compound; case; method; relative electronic energy of the doublet state (quartet = 0) [eV]
gaseous MoHF3⁻; quartet, anion of: trifluorohydridomolybdenum; B2GP-PLYP-D3(BJ)//ωB97X-D3(BJ); 0.40